formula	case	method	remark	result
a shorted capacitor of wurtzite Al0.67Sc0.33N (0001) on Mo(110) and under Ti-ended TiN(111)	8 cation planes thick, ordered alloy with zigzag chains of the rarer cation, bcc Mo and rock-salt TiN strained to fit the film, abrupt single-domain model, at the bottom electrode	r2SCAN+rVV10	this method missed its lab check; the top electrode is strained by up to 5.6%; includes any change in the interface's bonding	change in electron Schottky barrier height on polarization reversal (P away from minus toward the electrode) -0.33 eV; effective screening length of the electrodes -0.013 Å
short-circuited Hf/wz-Al0.75Y0.25N/Hf heterostructure with all layers (0001)-oriented	hcp hafnium contacts strained to fit a film 8 cation layers thick, ordered alloy with the less common cation in zigzag chains, single polarization domain	TASK on r2SCAN+rVV10 geometries	the same calculation in r2SCAN+rVV10 missed its lab check; the electrode is strained by up to 5.0%; an interface reacted; includes any change in the interface's bonding	change in electron Schottky barrier height on polarization reversal (P away from minus toward the electrode) -0.53 eV
ferroelectric Pca2_1 Hf0.5Zr0.5O2(001) film sandwiched between Mo(110) electrodes under short-circuit conditions	8 cation planes thick, ordered alloy, bcc Mo strained to fit the film, abrupt single-domain model, polarization counted from cubic fluorite, with 1/2 O added and 1/2 H added for each outermost cation at its top interface, at the bottom electrode	LDA on r2SCAN+rVV10 geometries	the same calculation in r2SCAN+rVV10 missed its lab check; includes any change in the interface's bonding	change in electron Schottky barrier height on polarization reversal (P away from minus toward the electrode) 0.07 eV
ferroelectric Pca2_1 Hf0.5Zr0.5O2(001) film sandwiched between Ni(111) electrodes under short-circuit conditions	8 cation layers thick, ordered alloy, fcc Ni strained to match the film, abrupt interfaces, single domain, polarization relative to cubic fluorite	RPBE on r2SCAN+rVV10 geometries	the same calculation in r2SCAN+rVV10 missed its lab check; includes any change in the interface's bonding	change in electron Schottky barrier height on polarization reversal (P away from minus toward the electrode) -0.69 eV
a shorted capacitor of polar (Pca21) Hf0.5Zr0.5O2 (111) between Ir(111) electrodes	6 cation planes thick, ordered alloy, fcc Ir strained to fit the film, abrupt single-domain model, polarization counted from cubic fluorite, with 1/2 N added for each outermost cation at its top interface, at the bottom electrode	PBEsol with a finer k-mesh on r2SCAN+rVV10 geometries	the same calculation in r2SCAN+rVV10 missed its lab check; includes any change in the interface's bonding	change in electron Schottky barrier height on polarization reversal (P away from minus toward the electrode) -0.15 eV
ferroelectric Pca2_1 Hf0.5Zr0.5O2(001) film sandwiched between V(110) electrodes under short-circuit conditions	thickness 8 cation planes, chemically ordered alloy, bcc-V strained in plane to the ferroelectric, atomically sharp interfaces, monodomain, polarization with respect to the cubic fluorite phase	LDA on r2SCAN+rVV10 geometries	the same calculation in r2SCAN+rVV10 missed its lab check; includes any change in the interface's bonding	change in electron Schottky barrier height on polarization reversal (P away from minus toward the electrode) 0.34 eV
shorted FeCAP made of (001)-oriented Pca21 HfO2 and (111)-oriented, titanium-terminated TiN electrodes	8 cation planes thick, rock-salt TiN strained to fit the film, abrupt single-domain model, polarization counted from cubic fluorite, with 1/2 O added for each outermost cation at its top interface, at the bottom electrode	PBEsol on r2SCAN+rVV10 geometries	the same calculation in r2SCAN+rVV10 missed its lab check; includes any change in the interface's bonding	change in electron Schottky barrier height on polarization reversal (P away from minus toward the electrode) -0.26 eV
ferroelectric orthorhombic (Pca2_1) HfO2(111) sandwiched between short-circuited Ag(111) electrodes	6 cation layers, mismatch taken up by straining the fcc Ag, abrupt interfaces, no domain walls, P = 0 taken at cubic fluorite	LDA on r2SCAN+rVV10 geometries	the same calculation in r2SCAN+rVV10 missed its lab check; the electrode is strained by up to 7.0%; an electrode reconstructed; includes any change in the interface's bonding	change in electron Schottky barrier height on polarization reversal (P away from minus toward the electrode) 0.59 eV
ferroelectric Pca2_1 Hf0.5Zr0.5O2(001) film sandwiched between W(110) electrodes under short-circuit conditions	8 cation planes thick, ordered alloy, bcc W strained to fit the film, abrupt single-domain model, polarization counted from cubic fluorite, with Hf in place of all the outermost cations at its top interface, at the top electrode	PBEsol on r2SCAN+rVV10 geometries	the same calculation in r2SCAN+rVV10 missed its lab check; includes any change in the interface's bonding	change in electron Schottky barrier height on polarization reversal (P away from minus toward the electrode) -0.46 eV
a shorted capacitor of polar (Pca21) Hf0.5Zr0.5O2 (001) between Ti-ended TiN(111) electrodes	8 cation planes thick, ordered alloy, rock-salt TiN strained to fit the film, abrupt single-domain model, polarization counted from cubic fluorite, with 1/2 O added and 1/2 H added for each outermost cation at its top interface, at the bottom electrode	TASK on r2SCAN+rVV10 geometries	the same calculation in r2SCAN+rVV10 missed its lab check; includes any change in the interface's bonding	change in electron Schottky barrier height on polarization reversal (P away from minus toward the electrode) 0.75 eV
wurtzite-phase ZnO(0001) layer between two tantalum (110) contacts held at the same potential	8-cation-layer film, bcc Ta coherently strained to the film, monodomain	r2SCAN+rVV10	this method missed its lab check; an electrode reconstructed; an interface reacted; a band edge is near the Fermi level in r2SCAN+rVV10, so carriers may spill into the film; includes any change in the interface's bonding	change in electron Schottky barrier height on polarization reversal (P away from minus toward the electrode) -0.64 eV; effective screening length of the electrodes -0.032 Å
a shorted capacitor of polar (Pca21) HfO2 (111) between Ru(0001) electrodes	6 cation planes thick, hcp Ru strained to fit the film, abrupt single-domain model, polarization counted from cubic fluorite, with 1/2 O removed for each outermost cation at its top interface, at the top electrode	LDA on r2SCAN+rVV10 geometries	the same calculation in r2SCAN+rVV10 missed its lab check; includes any change in the interface's bonding	change in electron Schottky barrier height on polarization reversal (P away from minus toward the electrode) 0.08 eV
a shorted capacitor of polar (Pca21) Hf0.5Zr0.5O2 (001) between Zr-ended ZrB2(0001) electrodes	8 cation planes thick, ordered alloy, AlB2-type ZrB2 strained to fit the film, abrupt single-domain model, polarization counted from cubic fluorite	RPBE on r2SCAN+rVV10 geometries	the same calculation in r2SCAN+rVV10 missed its lab check; includes any change in the interface's bonding	change in electron Schottky barrier height on polarization reversal (P away from minus toward the electrode) 0.66 eV
a shorted capacitor of polar (Pca21) HfO2 (001) between V-ended VN(111) electrodes	8 cation planes thick, rock-salt VN strained to fit the film, abrupt single-domain model, polarization counted from cubic fluorite	LDA on r2SCAN+rVV10 geometries	the same calculation in r2SCAN+rVV10 missed its lab check; includes any change in the interface's bonding	change in electron Schottky barrier height on polarization reversal (P away from minus toward the electrode) -0.50 eV
short-circuited V/BaTiO3/V heterostructure (tetragonal P4mm film, all layers (001)-oriented)	17 cation-containing layers, TiO2 facing the electrodes, body-centred cubic V strained into registry with the film, atomically abrupt, monodomain	r2SCAN+rVV10	this method missed its lab check; the electrode is strained by up to 5.9%; carriers spilled into the film in r2SCAN+rVV10, so barriers and fields reflect a pinned band edge, not the interface; electrons in the film probably pin an interface's barrier; includes any change in the interface's bonding	change in electron Schottky barrier height on polarization reversal (P away from minus toward the electrode) 0.22 eV
ferroelectric Pca2_1 Hf0.5Zr0.5O2(001) film sandwiched between Cu(111) electrodes under short-circuit conditions	8 cation layers thick, ordered alloy, fcc Cu strained to match the film, abrupt interfaces, single domain, polarization relative to cubic fluorite	LDA on r2SCAN+rVV10 geometries	the same calculation in r2SCAN+rVV10 missed its lab check; includes any change in the interface's bonding	change in electron Schottky barrier height on polarization reversal (P away from minus toward the electrode) -0.79 eV